DFT results

GeH4 (space group I-43m) by r2SCAN+D3(BJ) (remark: doubtful: two programs disagree under rev-vdW-DF2) -> atomic volume 13.9 Å³/atom
CuMg$_2$Zr (space group No. 139) by GGA-PBEsol -> atomic volume 18.8 Å³/atom